Task: estimate the DFT (LDA) result for a (110)-cut slab of Al2SbBi (about 9 Å thick).
Answer: ionization potential 4.81 eV